Calculated properties

amorphous Ta76Si24 by r²SCAN (remark: a learned potential made the glass) -> mass density (ρ) 13.91 g/cm^3, mean coordination number (MCN) 12.3, mean bond length ⟨d⟩ 2.911 angstrom, energy of formation ΔEf -0.181 eV per atom
non-crystalline Ge15Se66Te19 by r²SCAN+rVV10 (remark: a learned potential made the glass) -> mass density (ρ) 4.533 g/cm^3, tensile modulus 14.7 GPa, mean coordination number (MCN) 2.34, mean bond length ⟨d⟩ 2.451 angstrom, energy of formation ΔEf -0.0413 eV per atom